{"formula": "InGaSb2", "sg": "P3m1", "case": "(11-20) surface, 8.9 Å film", "xc": "PBEsol", "⟨dNN⟩ [Å]": 2.682, "film thickness measured between the outermost atomic centers [Å]": 7.540, "minimum nearest-neighbour distance [Å]": 2.616}
{"formula": "(100) orthorhombic GaAl2P3 surface", "sg": "Imm2, no. 44", "case": "5.8 Å film", "xc": "PBEsol", "⟨dNN⟩ [Å]": 2.339, "film thickness measured between the outermost atomic centers [Å]": 4.270, "minimum nearest-neighbour distance [Å]": 2.316}
{"formula": "MgCd4Se5", "sg": "I-4m2", "case": "(100) surface, 6.4 Å film", "xc": "PBEsol", "⟨dNN⟩ [Å]": 2.578, "film thickness measured between the outermost atomic centers [Å]": 4.650, "minimum nearest-neighbour distance [Å]": 2.510}
{"formula": "(11-20) trigonal AuGaTe2 surface", "sg": "P3m1, no. 156", "case": "6.6 Å film", "xc": "LDA", "⟨dNN⟩ [Å]": 2.623, "film thickness measured between the outermost atomic centers [Å]": 5.116, "minimum nearest-neighbour distance [Å]": 2.558}
{"formula": "Ge5STe4", "sg": "Cm", "case": "(010) surface, 8.3 Å film", "xc": "PBE", "⟨dNN⟩ [Å]": 2.687, "film thickness measured between the outermost atomic centers [Å]": 6.604, "minimum nearest-neighbour distance [Å]": 2.383}
{"formula": "MoGe2", "case": "(001) film, about 8 Å thick, with As for the outermost Ge", "xc": "PBEsol", "⟨dNN⟩ [Å]": 2.683, "thickness d from the bottommost to the topmost atom [Å]": 6.854, "nearest-neighbour separation between a substitutional atom and the host film [Å]": 2.701}
{"formula": "(10-11) rhombohedral AuAg surface", "sg": "R-3m, no. 166", "case": "5.0 Å film", "xc": "PBE", "⟨dNN⟩ [Å]": 2.781, "film thickness measured between the outermost atomic centers [Å]": 3.204, "minimum nearest-neighbour distance [Å]": 2.777}
{"formula": "(001) wolframite indium niobate surface", "case": "5.1 Å film", "xc": "r2SCAN", "⟨dNN⟩ [Å]": 1.907, "film thickness measured between the outermost atomic centers [Å]": 4.258, "minimum nearest-neighbour distance [Å]": 1.804}